When a Zn atom (bonded to 3 O; to 4 O without the defect; 2.89 Å from the defect) at interstitial H (charge -1; as a hydroxyl; nearest metals Zn at 2.3 Å, Zn at 2.6 Å, Zn at 2.6 Å, In at 2.7 Å and Zn at 2.9 Å) in amorphous InGaZnO4 (cooled at 3 K/ps) is calculated with r²SCAN (remark: not checked against measurements; a learned potential made the glass; metals trap two of the electrons, and in HSE06 such forms are almost never as stable as charge +1; includes a lasting rearrangement of the glass; without the cell's charged background, about 0.2 eV higher per unit of positive charge; with the core hole its sign may differ), the initial-state Zn 1s binding-energy shift (relative to its element's mean in the defect-free film) is 0.71 eV and the initial-state Zn 1s binding-energy shift (relative to the same atom without the defect) is 0.48 eV.